optB88-vdW//rev-vdW-DF2 run on *SiCl2N(CH3)2 → *N(CH3)2 + *SiCl2 on the Si-terminated (111) facet of C54-TiSi2 (remark: not checked against measurements) finished: ΔEr (each adsorbed species calculated separately) = 0.44 eV
r2SCAN+rVV10//rev-vdW-DF2 run on the reaction cyclo[CH2CH2CH2CHCHCH]* → chd* + H* on Si-terminated tetragonal MoSi2(112), chd: 1,3-cyclohexadiene (remark: not checked against measurements) finished: ΔEr (each adsorbed species calculated separately) = -0.30 eV
rev-vdW-DF2 run on Langmuir–Hinshelwood step cyclo[C(C(CH2)2)CH(O)CHC(CH)CHCH](a) + O(a) → cyclo[C(C(CH2)2)CH(O)CHC(C)CHCH](a) + OH(a) over Ru(0001) (remark: not checked against measurements) finished: ΔEr (each adsorbed species calculated separately) = 0.47 eV
rev-vdW-DF2 run on the reaction SiH3N(CH3)2* → SiH2N(CH3)2* + H* on Si-terminated IrSi(011) (axes b < a < c) (remark: not checked against measurements; a pose with a barely broken bond is lower) finished: ΔEr (each adsorbed species calculated separately) = -1.52 eV
r2SCAN+rVV10 run on H-covered Si(110) surface, apart from the reacting sites, reaction SiH2CH3* → SiH* + CH4(g) (elimination from an adsorbed fragment; the group's CH3 leaves with one of its own H atoms) at two bonded surface atoms (Si-SiH2CH3 and Si-H), 1.25 nm² cell (remark: not checked against measurements) finished: reaction energy with products at infinite separation = 1.94 eV, surface reaction energy excluding product desorption = 1.80 eV, desorption energy of the volatile product = 0.14 eV
optB88-vdW//r2SCAN+rVV10 run on amorphous HfO2 with 6.7 OH per nm², reaction O-H* + Hf(NMe2)4 → O-Hf(NMe2)3* + HNMe2 (Hf(NMe2)4 = tetrakis(dimethylamido)hafnium) at a full inhibitor layer of methanesulfonic acid (bound by MeSO3H + OH* → CH3SO3* + H2O; 4.2 per nm²), 1.19 nm² cell (remark: not checked against measurements; a surface atom is drawn up, over an unknown barrier; one patch of a glass that a learned potential made; other bonds change too) finished: ΔE, separated reactants → adsorbed products = -1.43 eV, overall energy change of reaction from isolated reactants to isolated products = -0.53 eV
RPBE//r2SCAN+rVV10 run on bare Pt(111), reaction HfCp2Me2 → Hf(C5H5)Me2* + C5H5* (HfCp2Me2 = bis(cyclopentadienyl)dimethylhafnium), 1.07 nm² cell (remark: not checked against measurements; its electronic state is in doubt) finished: ΔE, separated reactants → adsorbed products = 0.48 eV
RPBE//rev-vdW-DF2 run on RhCl2* → RhCl* + Cl* on Al/Rh-terminated RhAl(110) (remark: this method puts whole depositions too far uphill) finished: ΔEr (each adsorbed species calculated separately) = 0.19 eV
HSE06-D3(BJ)//r2SCAN+rVV10 run on hydrogen-terminated Ge(111) surface, reaction SiH2(g) + H* → SiH3* (insertion in a surface bond) at a surface Ge atom, 1.25 nm² cell (remark: not checked against measurements; a structure isn't fully relaxed) finished: ΔE_rxn from the separated reactants to the product = -3.17 eV
r2SCAN on r2SCAN+rVV10 geometries run on Al2O3 with an amorphous structure, reaction Al-O + CH3OH → Al-OCH3 + H-O of one molecule with one Al-O bond, at one 1.73 Å bond picked for a low transition state, with the attacked Al bonded to 4 O, and the leaving O to 3 Al at angles of 127° and 134° to the bond (remark: the same calculation in r2SCAN+rVV10 missed its lab check on reaction energies; a learned potential made the glass; other bonds change too; the search is unsure in glasses with a metal; the attacked bond doesn't fully break; includes a lasting rearrangement of the glass) finished: overall reaction energy from the free gas molecule and guest-free glass to the product (negative if downhill) = 1.17 eV
r2SCAN+rVV10 run on organosilicate glass (SiCOH) in porous form (methyl:Si = 2:3, cell formula Si27C18O45H54), reaction Si-CH3 + HF → Si-F + CH4 of one molecule with one Si-CH3 bond, at one 1.84 Å bond picked for a low product, with the attacked Si bonded to 3 O and 1 C, and the leaving C to 3 H and 1 Si at angles of 109°, 111° and 113° to the bond (remark: this method missed its lab check on reaction energies; the glass is a bond-switching model) finished: overall reaction energy from the separated molecule and glass to the reacted glass and gaseous by-product (negative if exothermic) = -1.70 eV
optB88-vdW//rev-vdW-DF2 run on CH3N* → CH3* + N* on Al/Ni-terminated NiAl(110) (remark: not checked against measurements) finished: ΔEr (each adsorbed species calculated separately) = 0.73 eV
r2SCAN+rVV10 run on amorphous organosilicate dielectric (SiCOH) averaging 0.33 methyl groups per silicon atom (simulated as Si30C10O55H30), reaction Si-CH3 + HF → Si-F + CH4 of one molecule with one Si-CH3 bond, at one 1.84 Å bond picked for a low transition state, with the attacked Si bonded to 3 O and 1 C, and the leaving C to 3 H and 1 Si at angles of 110°, 111° and 112° to the bond (remark: this method missed its lab check on reaction energies; the glass is a bond-switching model) finished: overall reaction energy from the separated molecule and glass to the reacted glass and gaseous by-product (negative if exothermic) = -1.66 eV
RPBE//r2SCAN+rVV10 run on W(110) (clean surface), reaction Ru(chd)(CO)3 → Ru(chd)(CO)2* + CO* (Ru(chd)(CO)3 = tricarbonyl(1,3-cyclohexadiene)ruthenium), 1.13 nm² cell (remark: not checked against measurements) finished: ΔE, separated reactants → adsorbed products = -2.59 eV
r2SCAN+rVV10//rev-vdW-DF2 run on dissociation of adsorbed SiH2 into adsorbed SiH and H on Cu(111) (remark: not checked against measurements) finished: ΔEr (each adsorbed species calculated separately) = -0.07 eV
PBE0-D3(BJ) on r2SCAN+rVV10 geometries run on amorphous GeS2, reaction Ge-S + H2O → Ge-OH + H-S of one molecule with one Ge-S bond, at one 2.22 Å bond picked as typical, with the attacked Ge bonded to 4 S, and the leaving S to 2 Ge at an angle of 100° to the bond (remark: the same calculation in r2SCAN+rVV10 missed its lab check on reaction energies; a learned potential made the glass) finished: overall reaction energy from the free gas molecule and guest-free glass to the product (negative if downhill) = 0.63 eV
rev-vdW-DF2//r2SCAN+rVV10 run on amorphous TiO2 with 4.1 OH per 100 Å² of surface, reaction O-H* + Ti(NMe2)4 → O-Ti(NMe2)3* + HNMe2 (Ti(NMe2)4 = tetrakis(dimethylamido)titanium) at a full inhibitor layer of butanethiol (bound by BuSH + OH* → C4H9S* + H2O; 2.7 per nm²), 1.46 nm² cell (remark: not checked against measurements; a surface atom is drawn up, over an unknown barrier; one patch of a glass that a learned potential made) finished: ΔE, separated reactants → adsorbed products = -1.25 eV
r2SCAN on r2SCAN+rVV10 geometries run on hydrogenated amorphous silicon-carbon alloy (a-SiC:H) with 42 at.% H (model composition Si40C44H60), reaction Si-CH3 + H2 → Si-H + CH4 of one molecule with one Si-CH3 bond, at one 1.88 Å bond picked for a low transition state and for a low product, with the attacked Si bonded to 2 C and 2 Si, and the leaving C to 3 H and 1 Si at angles of 108°, 109° and 114° to the bond (remark: the same calculation in r2SCAN+rVV10 missed its lab check on reaction energies; the glass is a bond-switching model) finished: overall reaction energy from the separated molecule and glass to the reacted glass and gaseous by-product (negative if exothermic) = -0.69 eV
r2SCAN+rVV10//rev-vdW-DF2 run on reaction Mo((CH3)3CN)2(N(CH3)2)2* → Mo((CH3)3CN)(N(CH3)2)2* + (CH3)3CN* on Mo(110) (remark: this method puts whole depositions too far uphill) finished: ΔEr (each adsorbed species calculated separately) = -1.80 eV
RPBE//rev-vdW-DF2 run on reaction Hf(N(CH3)2)2(NH2)* + H* → Hf(N(CH3)2)(NH2)* + HN(CH3)2* on Hf/N-terminated HfN(100) (remark: this method puts whole depositions too far uphill; the program warned about an electronic state) finished: ΔEr (each adsorbed species calculated separately) = 0.48 eV
rev-vdW-DF2//r2SCAN+rVV10 run on otherwise clean Si(001)-2×1, reaction GeH3* → GeH2* + H* (decomposition of an adsorbed fragment; the group's H moves to a surface Si atom that is three or more bonds from its site, and its Ge atom bonds to a surface Si atom that is two bonds from its site) at the two atoms of one dimer (Si-GeH3 and Ge-H), 2.36 nm² cell (remark: not checked against measurements; a bare dimer is flat rather than buckled in some state) finished: ΔE_rxn, product at the best site found = -0.93 eV
rev-vdW-DF2//r2SCAN+rVV10 run on amorphous SiO2 with 4.1 F per nm², reaction BuSH → SBu* + H* (by S-H scission, opening one of the surface's Si-O bonds; BuSH = butanethiol), 1.45 nm² cell (remark: not checked against measurements; one patch of a glass that a learned potential made; the slab has a lower form) finished: ΔE, separated reactants → adsorbed products = -0.19 eV
r2SCAN+rVV10//rev-vdW-DF2 run on reaction cyclo[CH(SiH)CHCHCHCH]* → cyclo[CH(Si)CHCHCHCH]* + H* on Si-terminated TiSi(210) (axes b < c < a) (remark: not checked against measurements) finished: ΔEr (each adsorbed species calculated separately) = 0.24 eV
r2SCAN+rVV10//rev-vdW-DF2 run on Ir(CH3C(O)CC(CH3)O)(acac)* → Ir(acac)* + CH3C(O)CC(CH3)O* on the Ir(211) surface, acac: acetylacetonate (remark: this method puts whole depositions too far uphill) finished: ΔEr (each adsorbed species calculated separately) = -0.26 eV